Calculated properties

At the GW (G₀W₀@r²SCAN) level, SeO2 (P42/mbc) (-3.6% uniaxial strain along [100]) shows a calculated Eg^dir of 5.521 eV and a 50th-percentile optical transition energy of 8.970 eV.